Computed values

Li (110)/TmTl (110) stack
functional: r2SCAN+rVV10
work of separation: 1.38 J/m²
shortest distance across: 2.77 Å
contact potential: -0.620 eV

Fm-3m Xe(110) on I4/mmm Ba2ZnN2(110)
functional: r2SCAN+rVV10
work of separation: 0.153 J/m²
shortest distance across: 3.90 Å
interface dipole: -0.146 eV

P (010)/SnO2 (100) stack
functional: r2SCAN+rVV10
work of separation: 0.340 J/m²
shortest distance across: 3.05 Å
interface dipole: -1.43 eV

Ta (110) on Sc2O3 (110), fit 2
functional: r2SCAN+rVV10 with HSE06 band edges
remark: this method failed a lab check: a barrier's change between two metals on one substrate
electron barrier: 1.25 eV
hole barrier: 4.43 eV

YOBr on SnS2
functional: HSE06 with r2SCAN's spin-orbit shift
computed lower sheet's gap: 2.46 eV
computed upper sheet's gap: 5.89 eV

CrB4 (001)/Au (111) stack
functional: r2SCAN+rVV10
work of separation: 2.83 J/m²
shortest distance across: 2.22 Å
contact potential: -0.196 eV

Al0.25Ga0.75As0.5P0.5/Al0.3125Ga0.6875As on In0.1875Ga0.8125P(001)
functional: HSE06 + SOC
electron barrier from the first layer into the second: 0.0155 eV
hole barrier from the first layer into the second: -0.290 eV
computed first layer's gap: 1.99 eV
computed second layer's gap: 1.72 eV

Sn (101)/K3As (0001) stack, fit 2
functional: r2SCAN+rVV10
shortest distance across: 2.76 Å
interface dipole: 2.92 eV